First-principles data

Task: estimate the r2SCAN+rVV10 result for the reaction Zr* + 4 F* + 2 HNMe2(g) → Zr vacancy + ZrF2(NMe2)2(g) + 2 HF(g) at a top Zr atom (originally bonded to 6 F) on (-111)-oriented β-ZrF4 surface (in-plane supercell area: 1.80 nm2) (remark: this method missed its lab check on which materials etch).
Answer: overall reaction energy per atom removed 5.06 eV

Task: estimate the harmonic transition-state theory on r2SCAN+rVV10//rev-vdW-DF2 result for bromine transfer from adsorbed SiH2Br2 to the Si-terminated HfSi(210) surface (b < c < a setting) to form adsorbed SiH2Br (remark: the same calculation in rev-vdW-DF2 missed its lab check on barriers; it probably has a faster way to split).
Answer: log10 of the forward rate constant in s⁻¹ (200 °C) 10.5, log10 of the forward rate constant in s⁻¹ (300 °C) 10.8, log10 of the forward rate constant in s⁻¹ (400 °C) 11.0, log10 of the backward rate constant in s⁻¹ (300 °C, per site at unit coverages) 5.9 and log10 of the reaction probability per collision from the gas (300 °C) 0.0

Q: What does r2SCAN on HSE06 geometries give for Al on Si's site next to B on C's site in 4H-SiC [P63mc] (4H polytype, charge +1, spin 1/2, on the hexagonal site of Si and the quasi-cubic site of C, about Cs symmetry, nucleus: C with 4 Si at 1.89 to 1.91 Å, 2.85 Å from the atom with the most spin, mean of 2 alike) (remark: this charge is never the stable one; probably depends on the cell's size; a mean over unlike nuclei or directions)?
A: The net spin on the atom (in its Voronoi cell) is 0.033 electrons.

Task: estimate the RPBE//r2SCAN+rVV10 result for the ligand transfer O* + PF5 → O-PF4* + F*, which hands F to a top Mg atom (originally bonded to 5 O) on bare MgO(100) (1.41 nm² cell) (remark: not checked against measurements; a higher saddle may lie on the way; a lower path may exist; the saddle covers only part of the step; the saddle may be that of another motion).
Answer: activation barrier (from the adsorbed state) 1.92 eV and transition-state energy (relative to the separated reactants) 0.43 eV

Task: estimate the r2SCAN result for an O atom (bonded to 1 In, 1 Ga and 1 Zn; 2.52 Å from the defect) at an O vacancy holding one H (charge -1; as H on metal; the missing O was bonded to 2 Ga and 1 Zn; nearest metals Ga at 1.4 Å, Zn at 1.9 Å, Ga at 2.3 Å, Ga at 3.0 Å and Zn at 3.4 Å) in amorphous InGaZnO4 (remark: such values missed their lab check; a learned potential made the glass; it may ionize in a larger cell; metals trap two of the electrons, and in HSE06 such forms are almost never as stable as charge +1).
Answer: quadrupole coupling C_Q of ¹⁷O 4.55 MHz and field-gradient asymmetry η 0.33

Task: estimate the r2SCAN ΔSCF on r2SCAN+rVV10 geometries result for a C atom (in a molecule with no bond to the surface; bonded to H and 2 C; one of 5 alike) of intact adsorbed SiPh(OMe)3 on amorphous SiO2 with 4.1 OH per nm² (coverage 0.69 per nm²) (remark: not checked against measurements; one small patch, and a learned potential made the glass; the surface is metastable, as it has a lower form).
Answer: core-level C 1s binding-energy shift (relative to C bonded to H and 2 C in gaseous SiPh(OMe)3, a mean over 5 such atoms) -0.51 eV, initial-state part of the C 1s shift (relative to C bonded to H and 2 C in gaseous SiPh(OMe)3, a mean over 5 such atoms) 0.28 eV and final-state (screening) part of the C 1s shift (relative to C bonded to H and 2 C in gaseous SiPh(OMe)3, a mean over 5 such atoms) -0.79 eV

Q: What does r2SCAN on HSE06 geometries give for F replacing O paired with Sr replacing Hf (F_{O}–Sr_{Hf}) in ordered Hf0.5Zr0.5O2 [#7] (polar orthorhombic phase, Hf and Zr in alternate (001) planes, charge 0, spin 1/2, on the O site with 2 Hf and 1 Zr at a mean 2.11 Å, about C1 symmetry, nucleus: O with 2 Hf at 2.12 to 2.19 Å, 1 O at 2.26 Å and 1 Zr at 2.26 Å, with the most spin) (remark: this charge is never the stable one; the defect's images may have set the spin's place)?
A: The quadrupole coupling eQVzz/h of ¹⁷O is -6.97 MHz and the net spin on the atom (in its Voronoi cell) is 0.483 electrons.

Q: What does PBEsol give for the band of the Si-H stretch of SiH bonded to three Ge (one mode per cell) at the reacting site before the step Si-H* + Hf(NEtMe)4 → Si-Hf(NEtMe)3* + HNEtMe on hydrogen-terminated Si0.5Ge0.5(100) (2×1 reconstruction, one hydrogen atom at each end of every dimer) (slab model with a cell area of 1.2 nm²) (remark: not checked against measurements; one random arrangement of the alloy; rough, from few k-points)?
A: The infrared intensity (per cell, summed over both in-plane directions) is 15 km/mol.

Q: What does r2SCAN give for Al replacing La paired with N replacing O (Al_{La}–N_{O}) in hexagonal La2O3 (charge -1, at a 4-fold site of O, C1 but nearly Cs symmetry, local vibrational mode: the 4th highest of 4, mainly a stretch of O-Al) (remark: its lab check passed, but had no case like this; may lie within the host's longitudinal optical band)?
A: The harmonic wavenumber is 580 cm-1, the harmonic wavenumber (¹⁵N in place of ¹⁴N at the defect's N) is 579 cm-1 and the harmonic wavenumber (¹⁸O in place of ¹⁶O at an O 1.84 Å from the defect's Al) is 570 cm-1.

Task: estimate the r2SCAN+rVV10 result for Pca2₁ HfO2 with Mg on 3.12% and W on 3.12% of the cation sites (zero stress, single Hf30MgWO64 SQS, homogeneous polarization switching via the tetragonal phase) (remark: this method missed its lab check; the tetragonal structure is no minimum here, so the path may pass by others; real films switch at far lower fields).
Answer: intrinsic coercive field from the path's steepest slope (forward) 16.0 MV/cm and intrinsic coercive field from the path's steepest slope (backward) 16.5 MV/cm

Task: estimate the r2SCAN with semicore states result for an O atom (bonded to 2 Ga and 1 Zn at 1.82 to 1.95 Å) in a-Ga-Zn-O (cation ratio Ga:Zn = 1:2) (quenched sample no. 6, free of defects) (remark: such values missed their lab check; a learned potential made the glass).
Answer: quadrupole coupling C_Q of ¹⁷O 4.89 MHz

Q: What does rev-vdW-DF2 give for the band of the in-plane vibration of H bonded to three Ru (the lower in wavenumber of 2 such; one mode per cell) at the reacting site after the step BH3 → BH2* + H* on adsorbate-free Ru(0001) (slab model with a cell area of 1.0 nm²) (remark: such values missed their lab check in r2SCAN+rVV10; the product may have lower forms)?
A: The harmonic wavenumber is 676 cm-1.

Task: estimate the optB88-vdW//rev-vdW-DF2 result for CH3NH* → CH3* + NH* on Al-terminated NiAl(100) (remark: the same calculation in rev-vdW-DF2 missed its lab check).
Answer: activation barrier from the adsorbed reactant 2.10 eV

Task: estimate the HSE06 result for B on Ga's site next to S on N's site in wurtzite GaN [P63mc] (in its lowest form at each charge) (remark: not checked against measurements).
Answer: change in formation energy at a hydrostatic volume change of -1.5% (charge +1, Fermi level at the valence band top) -5 meV, change in formation energy at a hydrostatic volume change of +1.5% (charge +1, Fermi level at the valence band top) 3 meV, change in formation energy at -2% biaxial strain in the (001) plane (charge +1, Fermi level at the valence band top) 82 meV, change in formation energy at +2% biaxial strain in the (001) plane (charge +1, Fermi level at the valence band top) 43 meV, change in formation energy at -1% strain under uniaxial stress along [100] in the most favourable orientation (charge +1, Fermi level at the valence band top) 8 meV and change in formation energy at +1% strain under uniaxial stress along [100] in the most favourable orientation (charge +1, Fermi level at the valence band top) -1 meV

Q: What does r2SCAN give for an O atom (bonded to 4 Zn; 2.77 Å from the defect) at interstitial H (charge -1; as a hydroxyl; nearest metals Zn at 2.2 Å, Zn at 2.4 Å, Zn at 2.4 Å, Zn at 2.4 Å and Zn at 2.8 Å) in a-Ga-Zn-O (cation ratio Ga:Zn = 1:5) (remark: not checked against measurements; a learned potential made the glass; it may ionize in a larger cell; metals trap two of the electrons, and in HSE06 such forms are almost never as stable as charge +1; includes a lasting rearrangement of the glass; without the cell's charged background, about 0.2 eV higher per unit of positive charge; with the core hole its sign may differ)?
A: The initial-state O 1s binding-energy shift (relative to its element's mean in the defect-free film) is -0.26 eV and the initial-state O 1s binding-energy shift (relative to the same atom without the defect) is -0.39 eV.

Q: What does rev-vdW-DF2 give for bromine transfer to the surface (SiBr4* → SiBr3* + Br*) on Si-terminated Mo3Si(110) with an initial Si adatom density of 11.8 nm⁻² (periodic surface cell of 1.35 square nanometres) (remark: this method missed its lab check on clean surfaces' barriers; the saddle is mainly another motion than the bond's breaking; it binds differently on the clean surface; the clean surface's value is doubtful)?
A: The energy of the transition state less that on the clean surface, both relative to the gas is 0.37 eV.

Q: What does DD-r2SCAN give for Nb replacing Hf paired with interstitial O (Nb_{Hf}–O_{i}) in monoclinic HfO2 [#14] (ground-state structure at each charge state q) (remark: the supercell may bias an open shell's anisotropy; not checked against measurements)?
A: The lowest principal value of the elastic dipole (positive if it expands the crystal) (charge -2, Fermi level at the valence band top) is -2.2 eV, the middle principal value of the elastic dipole (positive if it expands the crystal) (charge -2, Fermi level at the valence band top) is 1.4 eV and the highest principal value of the elastic dipole (positive if it expands the crystal) (charge -2, Fermi level at the valence band top) is 9.7 eV.

Q: What does transition-state theory on HSE06-D3(BJ)//r2SCAN+rVV10 give for the etch step Cl2(g) → Cl (on its neighbour Ge) + Cl (on the site's own Ge), with the surface's Ge-Ge (the named bond) parted (the first reaction of Cl2 near the Ge-Ge chain bond of (*Ge)(*GeF)GeF2; once the site has reacted with 1 F2) on Ge(110) capped by a monolayer of F, one on each topmost Ge (in-plane supercell area: 1.36 nm2) (remark: r2SCAN+rVV10 missed its lab check on barriers; another bond may react more easily; this method's largest rise lies between other states)?
A: The log10 of the rate of crossing the barrier in s⁻¹ (from the gas at 1 Torr, per free site, 25 °C) is -1.9, the log10 of the rate of crossing the barrier in s⁻¹ (from the gas at 1 Torr, per free site, 250 °C) is -0.1, the log10 of the rate of crossing the barrier in s⁻¹ (from the gas at 1 Torr, per free site, 600 °C) is 1.0, the log10 of the rate constant of crossing the barrier in s⁻¹ (from the adsorbed state, 25 °C) is 3.5, the log10 of the rate constant of crossing the barrier in s⁻¹ (from the adsorbed state, 250 °C) is 7.0 and the log10 of the rate constant of crossing the barrier in s⁻¹ (from the adsorbed state, 600 °C) is 8.9.

Q: What does LAK on r2SCAN geometries give for an O atom (bonded to 2 Ga and 2 Zn at 1.89 to 2.20 Å) in a-InGaZnO (In:Ga:Zn = 1:4:1) (quenched sample no. 8, free of defects) (remark: such values missed their lab check; a learned potential made the glass)?
A: The quadrupole coupling C_Q of ¹⁷O is -1.55 MHz.

Q: What does rev-vdW-DF2 on r2SCAN+rVV10 geometries give for one Ar atom in amorphous phase of As2Se3 (at the minimum-energy site of one simulation cell, centre 3.25 Å from the closest atom of the guest-free glass, closest contact Ar···Se = 3.57 Å) (remark: not checked against measurements; a learned potential made the glass)?
A: The solution energy (from the free gas, negative if bound) is -0.16 eV.

Task: estimate the LAK on r2SCAN geometries result for an In atom (bonded to 5 O at 2.07 to 2.33 Å) in amorphous In-Zn oxide (In:Zn = 5:1) (defect-free, quenched sample 7) (remark: such values missed their lab check, which had only other elements; a learned potential made the glass).
Answer: quadrupole coupling C_Q of ¹¹⁵In 161 MHz

Task: estimate the RPBE//rev-vdW-DF2 result for Mo(PhEt)2 adsorbed on Mo(110) precovered with 4.6 NH per nm² (1.75 nm² cell, PhEt: ethylbenzene) (remark: the same calculation in rev-vdW-DF2 missed its lab check on clean surfaces).
Answer: adsorption energy (negative if bound) 1.16 eV and change in adsorption energy from the clean surface (positive if weaker) 0.95 eV

Task: estimate the ωB97M-V/SMD//B3LYP-D4 result for the cleavage of the silicon–chlorine bond by aqueous F⁻ on a halogen-etched silicon surface modeled as a Si(SiH3)3–Cl cluster (1 M etchant, 6 more waters treated explicitly, associative channel) (remark: this method missed its lab check; rough, as its top isn't a saddle).
Answer: gas-phase electronic part of the Gibbs energy barrier at 25 °C -59.7 kJ/mol, continuum solvation part of the Gibbs energy barrier at 25 °C 26.8 kJ/mol, zero-point part of the Gibbs energy barrier at 25 °C 4.4 kJ/mol, thermal enthalpy part of the Gibbs energy barrier at 25 °C 2.2 kJ/mol and entropic (-TΔS) part of the Gibbs energy barrier at 25 °C 48.8 kJ/mol

Q: What does DD-PBE0 on HSE06 geometries give for N replacing O paired with an interstitial Cu atom (N_{O}–Cu_{i}) in alpha-Al2O3 [#167] (charge +3, spin 3/2, about C1 symmetry, nucleus: Cu with 5 O at 1.91 to 1.98 Å, 1 N at 1.93 Å and 1 Al at 2.28 Å, part of the defect, 1.93 Å from the atom with the most spin)?
A: The net spin on the atom (in its Voronoi cell) is 0.977 electrons.